Calculated properties

Calculations on Mg2SiGeAs4 [I-4] with HSEsol (remark: doubtful: it includes the strain energy of another functional's geometry) yield a ΔH_mix relative to MgSiAs2 (I-42d) and MgGeAs2 (I-42d) of -0.419 meV atom⁻¹.